formula  system  functional  remark  A_iso(¹⁷⁷Hf) [MHz]  ¹⁷⁷Hf dipolar HFC A_dip (A∥ = A_iso + 2A_dip) [MHz]
monoclinic hafnium(IV) oxide  Si_{Hf}–Cu_{i} complex, charge 0, spin 1/2, about C1 symmetry, nucleus: Hf with 7 O at 2.04 to 2.24 Å, 5.13 Å from the atom with the most spin  r²SCAN on HSE06 geometries  hardly checked against measurements for such a metal; the isotropic part lacks core polarization  6.53  0.54